DFT results

| Compound | Symmetry | System | Method | Remark | Formation energy [eV per atom] |
|---|---|---|---|---|---|
| cubic AlYAg₂ | Fm-3m | - | OFR2 | - | -0.34 |
| orthorhombic BaMgAu₂Zn | F222 | F222 order | BEEF-vdW | doubtful: it includes the strain energy of another functional's geometry | -0.56 |